DFT results

Task: estimate the binary-encounter-Bethe (BEB) theory on Hartree-Fock orbitals with an ωB97M-V threshold result for gaseous HfCl(NH2)2 (name: diamidochlorohafnium) (remark: not checked against measurements; Hartree-Fock's electronic state may differ from DFT's).
Answer: 50 eV total electron ionisation (EI) cross-section 12.3 Å², 70 eV total electron ionisation (EI) cross-section 12.9 Å², 100 eV total electron ionisation (EI) cross-section 12.4 Å², 200 eV total electron ionisation (EI) cross-section 9.78 Å², 500 eV total electron ionisation (EI) cross-section 5.72 Å² and 1000 eV total electron ionisation (EI) cross-section 3.46 Å²